Simulation summary

Compound  Space group  Case  Theory  Result
Sn₃SeTe₂  P-3m1  ε_biax = -0.75% in the (0001) plane  PET-OMAD-S (machine-learned potential)  atomic volume 29.2 Å³/atom
Sn₇C  Amm2  -  PW91  E_form 0.42 eV atom⁻¹
alpha-Ga  -  -  PBE  DOS within ~0.2 eV of EF 0.217 states/eV per atom; average vF 7.881 10⁵ m/s
Si3GeSn2  P3m1  -  PBE  atomic volume 25.7 Å³/atom